First-principles data

1. amorphous ternary oxide containing indium and gallium in a mole ratio of 1 to 1, O atom (bonded to 3 In and 1 Ga; 3.33 Å from the defect) at an O vacancy holding two H (charge +2; as one H on metal and a hydroxyl; the missing O was bonded to 3 In and 1 Ga; nearest metals In at 2.0 Å, In at 2.2 Å, Ga at 2.4 Å, In at 2.8 Å and In at 3.8 Å): r²SCAN (remark: not checked against measurements; a learned potential made the glass; without the cell's charged background, about 0.2 eV higher per unit of positive charge; with the core hole its sign may differ) initial-state O 1s binding-energy shift (relative to its element's mean in the defect-free film) 0.34 eV, initial-state O 1s binding-energy shift (relative to the same atom without the defect) -0.01 eV
2. intermediate in the gas-phase ligand metathesis Rh(CH$_3$)$_3$F$_3$ + Al(CH$_3$)$_3$ → Rh(CH$_3$)$_4$F$_2$ + Al(CH$_3$)$_2$F, doublet, whose only reacting bonds are the old Al-C and the new Al-F, off the path: ωB97X-D3(BJ) Rh-F distance (bond that the reaction breaks) 3.48 Å, Rh-F Mayer bond order (bond that the reaction breaks) 0.00, Al-C distance (bond that the reaction breaks) 2.36 Å, Al-C Mayer bond order (bond that the reaction breaks) 0.45, Rh-C distance (bond that the reaction forms) 4.62 Å, Rh-C Mayer bond order (bond that the reaction forms) 0.00
3. Ga-on-As substitution close to the Al$_2$O$_3$/In$_{0.5}$Ga$_{0.5}$As(001) interface, In$_{0.5}$Ga$_{0.5}$As cation-terminated, 8.0 Å into the In0.5Ga0.5As from interface 1, the upper cation-terminated (001) face of In0.5Ga0.5As against Al2O3, at a site bonded to 2 Ga + 2 In: HISS (remark: one site in one model; shallow levels aren't counted) stable charge with the Fermi level at the VBM of In0.5Ga0.5As 0.00 e, stable charge with the Fermi level at the CBM of In0.5Ga0.5As -1 e
4. Si$_{0.5}$Ge$_{0.5}$(100) dimer row with OH on Si and H on Ge in every dimer, alternating side to side, band of the antisymmetric C-H stretch of CH3 bonded to N (the lower in wavenumber of 2 such; 8 modes per cell) at the reacting site after the step O-H* + Hf(NMe2)4 → O-Hf(NMe2)3* + HNMe2, 1.2 nm² cell: rev-vdW-DF2 (remark: not checked against measurements; one random arrangement of the alloy; the product may have lower forms) infrared intensity (per cell, field normal to the surface) 170 km/mol
5. TaSi$_2$ (P6$_2$22, #180), Sn substituting for Si (SnSi): optB86b-vdW on r2SCAN geometries (remark: not checked against measurements) solution energy (against bulk Sn and bulk Si) 1.68 eV
6. Ti diffusion along the coincidence interface of Mo(110) with Si-terminated 3C-SiC(111), matched at 6:5 surface cells, rotated by 19.5°, SiC strained by 2.3% and 0.2%: PBEsol (remark: the same calculation in r2SCAN missed its lab check; an idealized interface) energy of the substitutional Ti above the most stable state of Ti there 0.00 eV, energy of the Ti interstitial or interstitialcy above the most stable state of Ti there 1.99 eV
7. Ag (Fm$\bar{3}$m, #225), freestanding (111) thin film (t = 0.71 nm), 3 atomic layers, with 6.9 N atoms/nm² adsorbed in an ordered layer on the top face: r²SCAN (remark: magnetic here, unlike the bulk, perhaps spuriously; the adsorbed layer is unstable against desorbing as molecules) height of N above the film's highest atom 1.06 Å, shortest distance from adsorbed N to Ag 2.03 Å
8. β-Si$_3$N$_4$(0001) with surface group densities of 6.0 nm⁻² for OH and 6.0 nm⁻² for NH, etch step (*N)SiF3 + HF(g) → *NH + SiF4(g) (HF breaking the last Si-N back bond, with a neighbouring group of the surface as the proton's relay; once the site has reacted with 2 HF), 1.50 nm² cell: HSE06-D3(BJ)//r2SCAN+rVV10 with a CCSD(T) cluster correction (remark: r2SCAN+rVV10 missed its lab check on barriers; a lower path may exist; the surface is metastable, as it has a lower form) activation barrier (from the adsorbed state) 2.19 eV, transition-state energy (relative to the separated reactants) 1.67 eV, reverse barrier (from the adsorbed products) 2.58 eV
9. polar orthorhombic (Pca21) HfO2 with N on 3.12% of the anion sites and H on 3.12% of the anion sites, stress-free, Hf32O60N2H2 cell: LDA (remark: not checked against measurements) mean optical permittivity 5.30
10. amorphous HfO2 with 6.7 OH per nm², band of the antisymmetric Si-C stretch of CH3 bonded to Si (mixed with the rock of CH3 bonded to Si; 2 modes per cell) at the reacting site after the step O-H* + SiMe3(NMe2) → O-SiMe3* + HNMe2, 1.2 nm² cell: rev-vdW-DF2 (remark: not checked against measurements; one small patch, and a learned potential made the glass; the product may have lower forms) infrared intensity (per cell, field normal to the surface) 2.5 km/mol
11. unmodified copper (100), ordered monolayer of the phosphonic acid C6H6F9O3P (R-PO(OH)2 → RPO3H* + ½ H2, R = 1H,1H,2H,2H-perfluorohexyl), 2.63 molecules per nm², 1 per cell: rev-vdW-DF2 (remark: this kind of calculation missed its lab check) monolayer thickness (from the uncoated surface's top atom to the molecules', not counting H) 9.0 Å
12. amorphous InGaZnO_x (In/Ga/Zn molar ratio 10/1/1), In atom (with a share of the trapped electrons; neighbours O at 2.20, 2.29, 2.30, 2.37 and 2.38 Å; nearest metal Ga at 2.80 Å; 2.0 Å from the defect) at an O vacancy with one H 3.3 Å away (charge -1; as H on metal; the missing O was bonded to 2 Ga and 1 Zn; the metals nearest to the vacant site are Ga at 1.6 Å, In at 2.0 Å, Ga at 2.2 Å, Zn at 3.3 Å and In at 3.7 Å): r²SCAN (remark: such values missed their lab check, which had only other elements; a learned potential made the glass; it may ionize in a larger cell; metals trap two of the electrons, and in HSE06 such forms are almost never as stable as charge +1; includes a lasting rearrangement of the glass) quadrupole coupling C_Q of ¹¹⁵In -142 MHz, field-gradient asymmetry η 0.69
13. MoO$_2$Cl$_2$ adsorbed at the bare (100) facet of ZrN, coverage 0.73 per nm², intact: vdW-DF2 shortest bond from adsorbate O to surface Zr 2.01 Å
14. Au impurity at the bcc-Mo Σ13(431)[$\bar{1}$11] STGB, substituting for Mo 1.7 Å from the boundary plane, one solute atom per 1.01 nm²: r²SCAN (remark: this method missed its lab check) segregation energy from a substitutional site in bulk Mo (negative if bound) -0.56 eV
15. InF3(01-12), reaction In* + 3 F* + 3 H2O(g) → In vacancy + In(OH)3(g) + 3 HF(g) at a top In atom (originally bonded to 6 F), 1.17 nm² cell: HSE06-D3(BJ)//r2SCAN+rVV10 (remark: r2SCAN+rVV10 missed its lab check on which materials etch) overall reaction energy per atom removed 5.66 eV
16. Pd$_2$Si (P$\bar{6}$2m, #189), vacancy-mediated migration of Be, on Pd's site, paired with a vacancy of Pd: optB86b-vdW on r2SCAN geometries (remark: the same calculation in r2SCAN missed its lab check; the whole cell distorts, so it may depend on the cell's size) activation energy of diffusion at a fixed vacancy concentration 0.82 eV